[PBE+D3(BJ)] LiCuHf2Se5 [Cmcm]: enthalpy of formation = -1.13 eV per atom
[vdW-DF-cx] CuAl2S4 [R3m]: enthalpy of formation = -0.88 eV per atom
[HSE06@PBE] (100) CdZn2S2Se surface [Imm2], 6.0 Å film: CBM depth below vacuum = 3.68 eV
[DFT (LDA)] ordered W0.5Mo0.5O3 [Pm] (remark: doubtful: it includes the strain energy of another functional's geometry): enthalpy of formation = -2.30 eV per atom
[DFT-PBEsol] zinc-blende AlP [F-43m], (110) surface, 7.7 Å film: E_vac − E_VBM = 5.79 eV
[DFT (LDA)] ilmenite-type MgMnO3: computed widest gap in the density of states around EF = 1.569 eV, computed E_LUMO − E_HOMO = 1.569 eV
[GFN1-xTB (tight binding)] Ti4C3N [Pm-3m]: average volume per atom = 9.7 A^3/atom
[DFT-r2SCAN] EuSn3 [P4/mmm], neutral Eu interstitial, 32-atom cell: near-Fermi-level density of states (DOS, window half-width ≈ 0.4 eV) = 0.792 states/eV per atom, spin polarisation near the Fermi level = 13.37 %, total spin magnetic moment of the cell = 7.176 Bohr magnetons, highest spin moment of any atom = 6.812 Bohr magnetons
[MACE-MPA-0 (machine-learned potential)] tetragonal diplatinum silicide, neutral silicon-on-platinum antisite, 24-atom cell, Si-rich (remark: doubtful): formation energy E_f = 1.03 eV
[DFT-PBEsol] (100) SrScSi4 surface [I-4m2], 4.2 Å film: γ_surf = 0.85 J m-2
[HSEsol] (110) rocksalt barium monotelluride surface [Fm-3m], 14.7 Å film: CBM depth below vacuum = 2.53 eV [experiment: BaTe (cubic, Fm-3m): electron affinity = 1.43 eV (298 K)]
[DFT-r2SCAN] (110) RuCoSi4 surface [C2/m], 3.6 Å film: electron work function = 4.68 eV
[DFT-PBEsol] tetragonal yttrium oxide chloride [P4/nmm], strontium-for-yttrium substitution, 1 in 8 (remark: doubtful): total spin magnetic moment of the cell = 0.000 Bohr magnetons, highest spin moment of any atom = 0.000 Bohr magnetons
[PET-MAD-S 1.6 (machine-learned potential)] (11-20) HfWN2 surface [P-6m2], 7.4 Å film: γ_surf = 2.69 J m-2
[DFT-r2SCAN] CaCl2 [Fm-3m], neutral Ca vacancy, 24-atom cell: average displacement of first-nearest-neighbor atoms away from the defect site = 0.107 Å, greatest distance moved by any host atom = 0.107 Å
[DFT-PBEsol] SrFe2As2 (strontium iron arsenide) [I4/mmm], (101) surface, 7.4 Å film (remark: doubtful): electron work function = 3.48 eV